| Crystal | Symmetry | Case | Theory | Result |
|---|---|---|---|---|
| Ti6N2O | P-31m | Bi substituting for Ti, 16.7% Bi | r²SCAN | cell parameter a 5.171 angstrom; unit cell dimension c 5.572 angstrom; mean dopant–neighbour distance over the 3 closest atoms 2.792 angstrom; volume change per atom 17.02 % |
| TaZr2Ge6 | C222, orthorhombic | - | r²SCAN | cell parameter a 5.069 angstrom; lattice parameter b 8.818 angstrom; unit cell dimension c 6.970 angstrom; ρ_calc 8.519 g cm⁻³; average nearest-neighbor distance ⟨dNN⟩ 2.717 angstrom; shortest interatomic distance 2.706 angstrom |
| ZnCa | P63/mmc, hexagonal | Mg_Ca, 6.25% Mg doping | r²SCAN | cell parameter a 4.337 angstrom; unit cell dimension c 13.74 angstrom; mean dopant–neighbour distance over the 6 closest atoms 2.955 angstrom; volume change per atom -2.666 % |
| A15 Mo3Al | - | bismuth substituting for aluminum, sublattice concentration 1/8 | r²SCAN | cell parameter a 4.977 angstrom; mean dopant–neighbour distance over the 12 closest atoms 2.857 angstrom; volume change per atom 1.906 % |
| Co2HfB2 | I4/mmm, tetragonal | F_B, 1-in-10 replacement | r²SCAN | cell parameter a 3.436 angstrom; unit cell dimension c 8.662 angstrom; mean dopant–neighbour distance over the 5 closest atoms 2.364 angstrom; volume change per atom 2.253 % |
| Hf2Pt3S7Se3 | Cm | - | r²SCAN+D3(BJ) | cell parameter a 22.52 angstrom; lattice parameter b 3.610 angstrom; unit cell dimension c 8.131 angstrom; ρ_calc 7.232 g cm⁻³; average nearest-neighbor distance ⟨dNN⟩ 2.450 angstrom; β (conventional cell) 102.9 ° |
| VCr7 | Cmmm | - | r²SCAN | cell parameter a 5.688 angstrom; lattice parameter b 5.690 angstrom; unit cell dimension c 5.691 angstrom; ρ_calc 7.481 g cm⁻³; average nearest-neighbor distance ⟨dNN⟩ 2.459 angstrom; mean V–neighbor distance (8 nearest neighbors) 2.472 angstrom |
| MnBaP | P4/nmm, tetragonal | S_P, 1-in-8 replacement | GGA-PBEsol | cell parameter a 3.764 angstrom; unit cell dimension c 10.14 angstrom; mean dopant–neighbour distance over the 4 closest atoms 2.245 angstrom; volume change per atom -0.580 % |
| 2H-TaLiS2 | P63/mmc, hexagonal | - | r²SCAN | cell parameter a 3.348 angstrom; unit cell dimension c 12.90 angstrom |
| Cu3SbSe4 | I-42m | Re substituting for Sb, 1 in 4 | r²SCAN | cell parameter a 5.631 angstrom; unit cell dimension c 11.22 angstrom; mean dopant–neighbour distance over the 4 closest atoms 2.357 angstrom; volume change per atom -1.751 % |
| RuCoGaGe | F-43m | - | r²SCAN | cell parameter a 5.882 angstrom |
| TaW3S5Te3 | Pm | - | r²SCAN+rVV10 | cell parameter a 5.748 angstrom; lattice parameter b 3.313 angstrom; unit cell dimension c 13.37 angstrom |
| ZnHgCd4Se6 | P3m1, trigonal | Ag_Cd (site 3 of 4), 1-in-16 replacement | r²SCAN | cell parameter a 4.267 angstrom; unit cell dimension c 21.17 angstrom; mean dopant–neighbour distance over the 4 closest atoms 2.602 angstrom; volume change per atom -0.478 % |
| Nb2AlC MAX phase | P63/mmc | Fe substituting for Al, 12.5% Fe | r²SCAN | cell parameter a 3.104 angstrom; unit cell dimension c 13.95 angstrom; mean dopant–neighbour distance over the 12 closest atoms 2.986 angstrom; volume change per atom 0.093 % |
| RuWTi2 | P4/mmm, tetragonal | - | r²SCAN | cell parameter a 3.092 angstrom; unit cell dimension c 6.332 angstrom; ρ_calc 10.44 g cm⁻³; average nearest-neighbor distance ⟨dNN⟩ 2.683 angstrom; shortest interatomic distance 2.666 angstrom |
| Cu3Au-type Ir3Nb | - | Mg_Ir, 2.08% Mg doping | r²SCAN | cell parameter a 3.903 angstrom; mean dopant–neighbour distance over the 12 closest atoms 2.796 angstrom; volume change per atom 0.264 % |